Computed values

Formula & Space group & Theory & Energy offset between the first and second valence bands [eV] \\
\hline
RbScCr$_{2}$O$_{8}$ & Pnma, #62 & DFT-r2SCAN & 0.00 \\
BaLaBS$_{4}$ & P2$_{1}$/m, #11 & DFT-r2SCAN & 0.14 \\
cesium nonachlorodibismuthate & P$\bar{3}$m1, #164 & r2SCAN+rVV10 & 0.98 \\
K$_{3}$YIn$_{2}$O$_{6}$ & C2/m, #12 & DFT-r2SCAN & 0.01 \\
Sr4SbAsO & I4mm & r2SCAN+rVV10 & 0.00 \\
Na$_{3}$Ca$_{2}$PaS$_{6}$ & C2/m, #12 & DFT-r2SCAN & 0.13 \\
C8H5F & P21/c & r2SCAN+rVV10 & 0.00 \\
CdZnS$_{2}$ & I$\bar{4}$2d, #122 & DFT-r2SCAN & 0.00 \\
Sm$_{6}$NiBr$_{10}$ & P$\bar{1}$, #2 & r2SCAN+rVV10 & 0.10 \\
Ra$_{2}$Po$_{3}$ & P$\bar{1}$, #2 & r2SCAN+rVV10 & 0.23 \\
calcium metavanadate & C2/m, #12 & DFT-r2SCAN & 0.04 \\
PbBiF7 & P21 & DFT-r2SCAN & 1.32 \\
Tl$_{2}$NbSCl$_{5}$ & I4mm, #107 & r2SCAN+rVV10 & 0.02 \\
CsNd$_{2}$Ag$_{3}$Te$_{5}$ & Cmcm, #63 & r2SCAN+rVV10 & 0.07 \\
half-Heusler ScAuPb & - & DFT-r2SCAN & 0.00 \\
C$_{16}$H$_{18}$NPS$_{2}$ & P$\bar{1}$, #2 & r2SCAN+rVV10 & 0.00 \\
Li3Sm2YTe6 & C2/m & r2SCAN+rVV10 & 0.02 \\
Li$_{2}$CdGeCl$_{6}$ & R3, #146 & DFT-r2SCAN & 1.12 \\
Li$_{3}$Sr$_{2}$NbN$_{4}$ & Pnnm, #58 & DFT-r2SCAN & 0.00 \\
Nd$_{3}$Au$_{3}$Sb$_{4}$ & I$\bar{4}$3d, #220 & r2SCAN+rVV10 & 0.00 \\
In(NH$_{3}$)$_{3}$Cl$_{3}$ & P$\bar{1}$, #2 & r2SCAN+rVV10 & 0.00 \\
Ba$_{3}$Ca$_{3}$As$_{4}$P$_{2}$ & P$\bar{6}$2m, #189 & r2SCAN+rVV10 & 0.00 \\
CsIn$_{4}$Cl$_{5}$ & C2/m, #12 & r2SCAN+rVV10 & 0.48 \\
K$_{2}$PdBrF$_{3}$ & Amm2, #38 & DFT-r2SCAN & 0.71 \\